Computed values

Ge4 Ti1 Y1 Zr4 (No. 83) | SevenNet-l3i5 (machine-learned potential) | average volume per atom 20 Å3/atom
C10H8Cl2AuI2N2 (No. 2) | HSE06+D3(BJ) (remark: doubtful: a missing or small moment may come from starting with too little spin, or none) | theoretical band-gap energy 0.0 eV
hexagonal SrNiO3 (No. 194), [1-100] axis strained uniaxially by +1.5% | r2SCAN | average volume per atom 12 Å3/atom
In2 Mg3 Ru2 (No. 166) | PBEsol | elastic tensor component C33 157.9 GPa | elastic tensor component C44 42.99 GPa | VRH Poisson's ratio 0.285 | longitudinal wave velocity of the polycrystalline aggregate 4.715 km/s | polycrystalline transverse sound velocity 2.584 km/s | elastic Debye temperature θ_D 328.8 K
CO2-III, [100] axis strained uniaxially by -2.4% | HSE06+D3 | theoretical minimum direct band gap 8.807 eV | directionally averaged hole effective mass (harmonic mean) 2.906 m_e
NiIn4 (Im-3m) | r2SCAN | E_f -0.1 eV atom⁻¹
rutile VO2 (P42/mnm) | r2SCAN | magnetization M 0.3 μB/atom
Ni7 V1 (No. 225), biaxially strained by +3% in the (001) plane, cell otherwise fixed | MEAM (force field) | E(ε) − E(0) 24.49 meV atom⁻¹ | direction-averaged in-plane stress σ_ip (positive for tension) 10.66 GPa
Al4 Pd1 Sc5 (No. 123), with the lattice vectors of Sc5PdGa4 | r2SCAN | elastic tensor component C44 81.04 GPa | VRH Poisson's ratio 0.302
I6 K2 Rb1 Tl3 (No. 12) | PBEsol | theoretical band-gap energy 2.9 eV
Pd3Au (Cmmm) | r²SCAN-L | mean density of states in a window of roughly ±0.2 eV centred on E_F 1.500 states/eV per atom | ⟨v_F⟩ 2.588 10⁵ m/s
Ca2 Mn1 Rh3 (No. 166) | r2SCAN | mean density of states in a window of roughly ±0.4 eV centred on E_F 0.639 states/eV per atom | maximum site-projected spin moment 3.680 μ_B
Co2 Fe4 Ni3 Pd1 (No. 38) | PBEsol | average volume per atom 11 Å3/atom
Pt1 Se6 Ta1 Ti1 (No. 8), at a pressure of 2 GPa | rev-vdW-DF2 (remark: doubtful: this method may have relaxed the cell to another structure than the given one) | average volume per atom 21 Å3/atom
high-pressure cubic PdF2 | PBEsol+DMFT | max. long-lived d moment (PM state) 1.856 μ_B | highest instantaneous on-site magnetic moment of the d electrons 1.894 μ_B
AlAsSSe3 (P1) | PBEsol | average volume per atom 25 Å3/atom